1. zinc-blende GaP (space group F-43m, no. 216), nickel incorporated on the gallium sublattice: HSE06 (remark: this method missed its lab check on levels) PL band width W(300 K) for hole capture by the -2 state 0.22 eV
2. cubic Y2O3 (space group Ia-3), Li on Y's site, on the 8a site with 6 O neighbours at a mean 2.28 Å: DD-RSH-CAM PL FWHM (300 K, electron capture, initial charge -1) 0.72 eV
3. alpha-quartz GeO2 (space group P3_121, no. 152), zirconium incorporated on the germanium sublattice: DD-RSH-CAM (remark: a charge may not be stable) PL FWHM (300 K, electron capture, initial charge +1) 0.96 eV
4. alpha-Al2O3 (space group R-3c, no. 167), interstitial potassium atom: HSE06 (remark: a lower state may be missing; the carriers may be the host's own; this method missed its lab check on levels) PL band width W(300 K) for hole capture by the 0 state 0.83 eV
5. ZnInGaO4 (space group R3m), Cr on Ga's site: DD-RSH-CAM (remark: this method missed its lab check on levels) PL FWHM (300 K, electron capture, initial charge +1) 0.90 eV
6. HfO2 (space group Pca2_1, no. 29), rhenium incorporated on the hafnium sublattice: HSE06 PL band width W(300 K) for hole capture by the 0 state 0.74 eV
7. β-Si3N4, strontium incorporated on the silicon sublattice: DD-RSH-CAM (remark: a charge may not be stable) PL FWHM (300 K, electron capture, initial charge -1) 0.76 eV
8. MgO (space group Fm-3m), interstitial Co: DD-RSH-CAM (remark: a lower state may be missing; this method missed its lab check on levels) PL band width W(300 K) for hole capture by the +1 state 0.86 eV